DFT results

crystal	space group	method	result
Ga$_3$Ni$_2$Co$_3$	Pm	r²SCAN + spin-orbit coupling	magnetocrystalline anisotropy coefficient 0.21 MJ/m³; magnetocrystalline energy 0.042 meV per magnetic atom; magnetocrystalline anisotropy field μ₀H_A 0.82 T; magnetic hardness parameter √(K/(μ₀M_s²)) 0.79; theoretical limit of the magnetic energy product (BH)_max 84 kJ/m³; spin-only magnetisation 0.65 T
TaLu$_3$O$_7$	Pnma	r2SCAN meta-GGA	computed energy band gap 3.93 eV
Ti$_8$C$_3$N$_2$	C2/m	r2SCAN meta-GGA	mean Bader basin volume V$_{Bader}$ of Ti 11.6 Å3; mean Bader basin volume V$_{Bader}$ of C 13.3 Å3; mean Bader basin volume V$_{Bader}$ of N 11.8 Å3
ThGe$_2$	Cmmm	r2SCAN meta-GGA	mean atomic volume 23.5 Å3/atom
FeZn$_2$SbO$_6$	R3	r²SCAN+U	average Bader charge of Zn 1.36 e; average Bader charge of Fe 1.98 e; average Bader charge of Sb 3.05 e; average Bader charge of O -1.29 e
Al$_2$GaPt$_2$NiHf$_3$	Amm2	r2SCAN meta-GGA	number of electrons in occupied 5d states per Hf atom 3.0; occupied Hf 5d band centre relative to E$_F$ -3.09 eV; number of electrons in occupied 3d states per Ni atom 8.8; occupied Ni 3d band centre relative to E$_F$ -2.54 eV; number of electrons in occupied 5d states per Pt atom 8.8; occupied Pt 5d band centre relative to E$_F$ -4.53 eV
AuAgSc$_2$	P4/mmm	r2SCAN meta-GGA	density of states at the Fermi level 0.65 per eV per atom
RhMgAc$_2$O$_6$	P2$_1$/c	r2SCAN meta-GGA	magnetization M 0.10 μB per atom
Rh$_6$MnMo	P4/mmm	r2SCAN meta-GGA	formation enthalpy -0.27 eV/atom
GaPt$_5$Fe$_2$	Pbam	r2SCAN meta-GGA	DOS(E$_F$) (with SOC) 0.45 per eV per atom
Cd5Mn3Cl16	Cm	r²SCAN+U+rVV10	formation enthalpy -1.45 eV/atom
K6VP4	P63mc	r²SCAN+rVV10	mean Bader basin volume V$_{Bader}$ of K 23.4 Å3; mean Bader basin volume V$_{Bader}$ of V 11.4 Å3; mean Bader basin volume V$_{Bader}$ of P 44.0 Å3
Sn$_3$Ir$_2$RhSc$_3$	P$\bar{6}$2m	r2SCAN meta-GGA	mean atomic volume 18.6 Å3/atom
Ca4SiP4	P42/nmc	r²SCAN shifted to the HSE06 gap	computed energy difference ΔE (absorption onset minus band gap) 0.61 eV; photon energy at which the direct absorption coefficient reaches 10 μm⁻¹ 2.36 eV; direct-transition absorption coefficient α(589 nm) 4.4 per μm; maximum theoretical PV efficiency for a 0.5-micrometer-thick absorber (direct absorption only) 20.2 %
Eu$_4$CmO(BO$_3$)$_3$	Cm	r2SCAN meta-GGA	electron effective mass m$_n$* (density of states) 0.60 m₀; 300 K effective density of conduction-band states N$_C$ 1.2e+19 cm⁻³; ΔE to next CB (same spin) 0.48 eV; opposite-spin CB edge relative to the overall CB minimum 0.18 eV; hole DOS effective mass 20 m₀; VB effective density of states at 300 K 2.2e+21 cm⁻³
Sn$_4$Au$_3$As	Cmmm	r2SCAN meta-GGA	formation enthalpy -0.08 eV/atom
CuNi$_3$	R$\bar{3}$m	r2SCAN meta-GGA	ε″ (interband, 0.5 eV) 77; ε″ (interband, 0.75 eV) 34; ε″ (interband, 1 eV) 25; ε″ (interband, 1.25 eV) 27; ε″ (interband, 1.5 eV) 23; ε″ (interband, 2 eV) 21
CuBiO$_2$	R$\bar{3}$m	r²SCAN shifted to the HSE06 gap	long-wavelength index of refraction 2.31; high-frequency dielectric constant 5.35; n(589 nm) 2.44; birefringence in the long-wavelength limit 0.159; birefringence at 589 nm 0.206; photon energy at which the direct absorption coefficient reaches 1 μm⁻¹ 3.01 eV
SrInBF$_6$	P1	r²SCAN+rVV10	in-plane conduction-band effective mass 0.81 m₀; electron effective mass m$_n$* (density of states) 1.4 m₀; 300 K effective density of conduction-band states N$_C$ 4.3e+19 cm⁻³; energy difference between the first and second conduction bands 1.71 eV; hole effective mass 4.1 m₀; effective hole mass in the layer plane 2.8 m₀
ZrYBa$_2$O$_6$	Fm$\bar{3}$m	r2SCAN meta-GGA	mean atomic volume 16.1 Å3/atom
Zn$_9$Cu$_2$Sr	I4$_1$/amd	r2SCAN meta-GGA	free-carrier plasma energy without interband screening 4.29 eV; minimum unscreened plasma energy over polarizations 3.27 eV; lowest-energy plasmon 11.93 eV; −ε$_1$/ε$_2$ at 633 nm 0.41; solar energy absorption of an opaque layer 30 %; T$_{vis}$ of a 10 nm film 15 %
Au$_2$NiMg$_4$	R$\bar{3}$m	r2SCAN meta-GGA	density of states at the Fermi level 0.35 per eV per atom
U$_3$Ba$_2$S$_8$	C2/m	r²SCAN+rVV10	absolute local spin moment on U including SOC 1.78 μ_B; total spin moment (SOC included) 5.66 μB per formula unit
U$_3$PdNa$_4$N$_8$	C2/m	r2SCAN meta-GGA	number of electrons in occupied 4d states per Pd atom 8.8; mean energy of the filled palladium 4d states measured from the valence band edge -2.31 eV; number of electrons in occupied 6d states per U atom 2.0; mean energy of the filled uranium 6d states measured from the valence band edge -3.54 eV; number of electrons in occupied 5f states per U atom 2.6; mean energy of the filled uranium 5f states measured from the valence band edge -2.00 eV